We ran HSE06 ΔSCF on r2SCAN+rVV10 geometries on an N atom (in a molecule with no bond to the surface; bonded to 3 H; accepting an H bond from O, donating an H bond to O) of intact adsorbed NH3 on α-cristobalite SiO2(101) with 4.9 single silanols per nm² (coverage 0.61 per nm²) (remark: not checked against measurements) and found that its N 1s core-level shift with respect to N bound to 3 H atoms in gaseous NH3 is 0.33 eV.